Calculated properties

Task: estimate the r2SCAN ΔSCF on r2SCAN+rVV10 geometries result for a surface Ir atom (bonded to 9 Ir, and to Si of the adsorbate; 0.1 Å above the adsorbate-free surface's top heavy atom; one of 2 alike) beside the adsorbed product of the step SiMe3* → SiMe2* + Me* (earlier: SiMe3(NMe2) dissociates at its bond to NMe2) on bare (111)-oriented iridium surface (surface concentration Γ = 0.98 nm⁻²) (remark: its lab check passed, but had no case like this; the product may have lower forms).
Answer: BE(Ir 4f7/2) relative to the Fermi edge with single-line experimental calibration 60.38 eV, XPS chemical shift of Ir 4f7/2 from the substrate component -0.43 eV, Ir 4f7/2 core-level shift excluding final-state screening, relative to the same line of the substrate -0.55 eV and final-state contribution to the Ir 4f7/2 core-level shift relative to the substrate peak 0.12 eV